1. ternary skutterudite Ge₃Ir₂S₃ (R-3, #148), hole trapped by its own lattice distortion: r²SCAN (remark: no self-trapped carrier was found) self-trapping energy 0.00 eV
2. SnB4O7 (Pmn21), self-trapped hole: r²SCAN self-trapping energy 0.60 eV, energy level above the valence band maximum 1.81 eV, lattice deformation energy 1.21 eV, migration barrier 0.29 eV
3. Ba₂Mg₃F₁₀ (C2/m, #12), electron self-trapping: r²SCAN self-trapping energy 0.83 eV, Ec − Et 2.98 eV, lattice deformation energy 2.15 eV
4. BiCuW₂O₈ (P-1, #2), electron self-trapping: r²SCAN self-trapping energy 0.27 eV, Ec − Et 0.92 eV, lattice deformation energy 0.65 eV
5. ScAl₃C₃ (P6₃/mmc, #194), hole trapped by its own lattice distortion: r²SCAN (remark: no self-trapped carrier was found) self-trapping energy 0.00 eV
6. Lu4Hf3O12 (P-1), self-trapped electron: r²SCAN self-trapping energy 0.60 eV, Ec − Et 2.21 eV, lattice deformation energy 1.61 eV
7. Sr₃SbBO₃ (P6₃/mmc, #194), hole trapped by its own lattice distortion: r²SCAN self-trapping energy 0.32 eV
8. RhF₃ (R-3c, #167), hole trapped by its own lattice distortion: r²SCAN (remark: no self-trapped carrier was found) self-trapping energy 0.00 eV
9. double perovskite Sr₂ScSbO₆ (P2₁/c, #14), hole trapped by its own lattice distortion: r²SCAN self-trapping energy 0.47 eV, energy level above the valence band maximum 1.43 eV, lattice deformation energy 0.96 eV
10. Ca₂MgAs₂ (Cmc2₁, #36), hole trapped by its own lattice distortion: r2SCAN+rVV10 (remark: no self-trapped carrier was found) self-trapping energy 0.00 eV
11. Ba₂PtZrO₆ (Fm-3m, #225), hole trapped by its own lattice distortion: r²SCAN self-trapping energy 0.27 eV, energy level above the valence band maximum 0.93 eV, lattice deformation energy 0.66 eV
12. Na₂CaZrSi₂O₇F₂ (P2₁/c, #14), hole trapped by its own lattice distortion: r²SCAN self-trapping energy 1.36 eV, energy level above the valence band maximum 2.97 eV, lattice deformation energy 1.61 eV, migration barrier 0.61 eV
13. NdCuS2 (P21/c), self-trapped hole: r²SCAN (remark: no self-trapped carrier was found) self-trapping energy 0.00 eV
14. LaAlO₃ (Cmcm, #63), hole trapped by its own lattice distortion: r²SCAN self-trapping energy 0.72 eV, energy level above the valence band maximum 1.95 eV, lattice deformation energy 1.23 eV, migration barrier 0.30 eV
15. TaRuSb (F-43m), self-trapped electron: r²SCAN (remark: no self-trapped carrier was found) self-trapping energy 0.00 eV
16. Sr₂GeO₄ (P2₁/c, #14), electron self-trapping: r²SCAN self-trapping energy 0.45 eV, Ec − Et 2.63 eV, lattice deformation energy 2.18 eV
17. rock-salt BaSe (Fm-3m), self-trapped hole: r2SCAN+rVV10 (remark: no self-trapped carrier was found) self-trapping energy 0.00 eV
18. In₂(CN₂)₃ (R-3c, #167), electron self-trapping: r²SCAN (remark: no self-trapped carrier was found) self-trapping energy 0.00 eV
19. AgBi₂Se₃Cl (P2₁/m, #11), hole trapped by its own lattice distortion: r2SCAN+rVV10 (remark: no self-trapped carrier was found) self-trapping energy 0.00 eV
20. HgZnS2 (Pmn21), self-trapped hole: r²SCAN (remark: no self-trapped carrier was found) self-trapping energy 0.00 eV
21. BaSi₆ON₈ (Imm2, #44), electron self-trapping: r²SCAN (remark: the carrier may be free) self-trapping energy 0.47 eV, Ec − Et 2.07 eV, lattice deformation energy 1.60 eV, migration barrier 0.47 eV
22. Sr2CuGaO3S (P4/nmm), self-trapped electron: r²SCAN (remark: no self-trapped carrier was found) self-trapping energy 0.00 eV
23. orthorhombic Y₂W₃O₁₂, electron self-trapping: r²SCAN self-trapping energy 0.78 eV, Ec − Et 2.16 eV, lattice deformation energy 1.38 eV
24. ordered Sr₀.₅Ca₀.₅Se (P4/nmm, #129), hole trapped by its own lattice distortion: r2SCAN+rVV10 (remark: no self-trapped carrier was found) self-trapping energy 0.00 eV